Ba2Rh2Ga in R-3m by HSE06 -> cell volume per atom 33.2 Å³/atom
Nb2WZn in P4/mmm by PBEsol -> cell volume per atom 16.1 Å³/atom
Cl6HOs in C2/m, at 2 gigapascals by r2SCAN+D3(BJ) -> cell volume per atom 20.5 Å³/atom
AsInLi in P-3m1 by r²SCAN -> cell volume per atom 22.8 Å³/atom
Ir4As4TeSe3 in R3 by vdW-DF2 -> cell volume per atom 20.8 Å³/atom
rhombohedral AlBiO3 in R3c by WC -> cell volume per atom 11.1 Å³/atom
Sr2TiAlO6 in Fm-3m by SCAN -> cell volume per atom 11.4 Å³/atom
Mg2ZnN2 in I4/mmm, at 16 GPa by PET-OMat-S (machine-learned potential) -> cell volume per atom 10.8 Å³/atom